Computed values

a-InGaO (In:Ga = 1:2), O atom (bonded to 1 In and 2 Ga at 1.86 to 2.26 Å), defect-free, quenched sample 3
functional: HSE06 on r2SCAN geometries
remark: such values missed their lab check; a learned potential made the glass
quadrupole coupling C_Q of ¹⁷O: 5.65 MHz